Computed values

Within PBEsol, Sb_3 on single-layer WSe2 (lowest form found, unreacted with the surface) (remark: the same calculation in r2SCAN+rVV10 missed its lab check; a cluster changed between flat and heaped in this method) is found to have a cluster binding energy per atom vs. separated adatoms on the surface (positive = bound) of 1.93 eV, a detachment energy of one atom to an isolated adatom of 2.61 eV and an energy released per atom on forming the adsorbed cluster from free gas-phase atoms (positive if exothermic) of 2.17 eV.
Within RPBE-D3(0) on r2SCAN+rVV10 geometries, one O2 molecule on free-standing pristine graphene (in its physisorption well) is found to have a total spin magnetic moment of 2 μ_B.
The reaction B-N + H2 → B-H + H-N of one molecule with one B-N bond in amorphous sp²-BN (at one 1.51 Å bond picked for a low transition state and for a low product, with the attacked B bonded to 3 N, and the leaving N to 3 B at angles of 105° and 135° to the bond) was studied in r2SCAN+rVV10 (remark: barely checked against measurements; the glass is a bond-switching model; probably about 0.2 eV too low, to judge by coupled cluster on molecules; the highest of 3 saddles), where its transition state energy E_TS (referenced to the free gas and pristine glass) equals 1.09 eV and its activation energy relative to the molecule's lowest-energy state next to the bond equals 1.00 eV.
The removal of one surface atom as H2O(g) on rearranged F-containing amorphous Al2O3 after adsorption of 1.8 HF/nm² (1.11 nm² cell) was studied in RPBE//r2SCAN+rVV10 (remark: not checked against measurements; a rebuilt layer, which a real surface needn't reach; an upper bound; one patch of a glass that a learned potential made), where its lowest-energy removal cost among the sites examined, any ligands taken off the surface equals 0.95 eV.
CH2CH adsorbed on Al/Ni-terminated NiAl(110) precovered with 6.4 Al(CH3) per nm² (0.94 nm² cell) was studied in rev-vdW-DF2 (remark: the layer rearranges into a higher form than its reference, and a lower one may exist), where its nearest surface Al distance from adsorbate C equals 2.02 Å, its nearest surface Ni distance from adsorbate C equals 2.06 Å, its C–H bond distance in the adsorbate equals 1.10 Å and its d_C–C of the adsorbed species equals 1.40 Å.
Within LDA, TiO2:Lu,Ta (rutile, 1 Lu_Ti + 1 Ta_Ti in 8 f.u.) (lowest arrangement found, stress-free, space group Cm, the ideal rutile cell's axes a ≤ b, single domain at 0 K and fixed strain) (remark: the same calculation in r2SCAN+rVV10 missed its lab check; functionals disagree over twofold along one direction; the cell is polar, so this may be a frozen ferroelectric's response; undoped rutile TiO2 comes out much too soft) is found to have a static relative permittivity ε_r (lowest principal value) of 103, a principal static dielectric constant ε_2 (ε_1 ≤ ε_2 ≤ ε_3) of 110 and a max. principal static k-value of 185.
the reaction SiClF3* → SiClF2* + F* on Si-terminated PtSi(011) (axes b < a < c) was studied in harmonic transition-state theory on optB88-vdW//rev-vdW-DF2 (remark: the same calculation in rev-vdW-DF2 missed its lab check on barriers), where its base-10 logarithm of the forward reaction rate constant in s⁻¹ at 200 °C equals 2.3, its base-10 logarithm of the forward reaction rate constant in s⁻¹ at 300 °C equals 4.0, its base-10 logarithm of the forward reaction rate constant in s⁻¹ at 400 °C equals 5.2, its log10 of the reverse rate coefficient in s⁻¹ per surface site at 300 °C, for unit coverages of the reacting species equals -5.2 and its log10 γ at 300 °C, γ = reaction probability per gas-surface collision equals -8.8.
Within r2SCAN+rVV10, anatase TiO2 co-doped with 1 Y substituting for Ti and 1 interstitial H per 16 formula units (lowest arrangement found, stress-free, space group Pm) (remark: not checked against measurements) is found to have a CN_eff(Y) of 5.9, a maximum displacement d_max of Y from its ideal site of 0.01 Å, a maximum displacement d_max of O from its ideal site of 0.56 Å, a mean bond distance around H of 0.972 Å, a min. H bond length of 0.972 Å and a CN_eff(H) of 1.
The reaction O-H* + O-Si(OEt)3* → (O)2Si(OEt)2* + EtOH (later ligand exchange; following O-H* + Si(OEt)4 → O-Si(OEt)3* + EtOH; the grafted Si is bonded to one O of the surface) on amorphous SiO2 with 4.1 OH per nm² (1.45 nm² cell) was studied in ωB97M-V//r2SCAN+rVV10 (remark: not checked against measurements; one patch of a glass that a learned potential made), where its reaction energy including product desorption equals 0.97 eV, its ΔE_r at the best site identified, products at infinite separation equals 0.73 eV, its reaction energy to the adsorbed products, before desorption equals 0.50 eV and its desorption energy of the gas-phase product equals 0.47 eV.
Within LAK on r2SCAN geometries, In2O3 (cubic, Ia-3) with 6.25% W occupancy of the In sublattice (1.9×10²¹ cm⁻³) (periodic array of neutral dopants, site beside 6 O, at the undoped r2SCAN lattice, site symmetry 2, no spin-orbit coupling) (remark: not checked against measurements; another form is close in energy, and other methods may prefer it) is found to have a mean energy of the second-lowest majority-spin W d level in the conduction band (above the valence band edge) of 4.46 eV, a bottom of the second-lowest majority-spin W d level in the conduction band (above the valence band edge) of 4.30 eV, a top of the second-lowest majority-spin W d level in the conduction band (above the valence band edge) of 4.70 eV, a filling of the second-lowest majority-spin W d level in the conduction band of 0.0 % and a share on W of the second-lowest majority-spin W d level in the conduction band of 59 %.
BH3 adsorbed on Ir(111) was studied in rev-vdW-DF2 (remark: this method missed its lab check on binding energies), where its Gibbs adsorption energy within the harmonic approximation at 200 °C and 10 Pa equals -1.65 eV, its Gibbs adsorption energy within the harmonic approximation at 300 °C and 10 Pa equals -1.40 eV and its Gibbs adsorption energy within the harmonic approximation at 400 °C and 10 Pa equals -1.15 eV.
Within r2SCAN, N_i in W(001)/o-Hf0.5Zr0.5O2/W(001) (1.5 Å from the electrode's outer plane at interface 1, 7.5×10¹³ per cm²) (remark: one site in one model) is found to have a ΔN_Bader of the electrode due to the defect (positive for electrons gained) of -1.25, a length of the shortest bond formed by the N atom, with W of 1.95 Å and a Bader effective charge of the N atom (negative = electrons gained) of -1.64 e.
a free-standing (100) film of 8 cation layers cut from tetragonal (P42/nmc) ZrO2 (indexed on a 3.6 × 3.6 × 5.2 Å cell, with 3 HCl taken up on each face per 37 Å² cell) was studied in r2SCAN+rVV10 (remark: not checked against measurements), where its bulk-referenced out-of-plane strain between cation planes 1 and 2 (labeled from the surface, two-face average) equals -11.1 %, its bulk-referenced out-of-plane strain between cation planes 2 and 3 (labeled from the surface, two-face average) equals 6.7 %, its bulk-referenced out-of-plane strain between cation planes 3 and 4 (labeled from the surface, two-face average) equals -2.3 % and its bulk-referenced out-of-plane strain between cation planes 4 and 5 (labeled from the surface, two-face average) equals 1.8 %.
Within r2SCAN (VASP), germanium at a substitutional silicon site at the extrinsic stacking fault on the (111) plane in elemental silicon (Si) (Fd-3m, No. 227) (charge 0) (remark: not checked against measurements) is found to have a segregation energy at the site closest to the fault plane (negative = bound) of 0.006 eV and a segregation energy at the lowest-energy site near the fault (negative = bound) of -0.014 eV.
COH adsorbed on Al/Sc-terminated Al3Sc(111) was studied in r2SCAN+rVV10//rev-vdW-DF2 (remark: the same calculation in rev-vdW-DF2 missed its lab check), where its reaction energy to form it from the gases CH4, H2O and H2 equals 2.37 eV.
Within r2SCAN on r2SCAN+rVV10 geometries, a free-standing (112) slab of tetragonal (P42/nmc) Hf0.5Zr0.5O2 with 8 cation layers (indexed on a 3.6 × 3.6 × 5.2 Å cell, Hf and Zr in alternate planes, with 1 H2O taken up on each face per 37 Å² cell) (remark: not checked against measurements; it may have no barrier to the lower form; sensitive to the arrangement of H; only metastable) is found to have an abs(E_vac(top face) − E_vac(bottom face)) of 0.22 eV.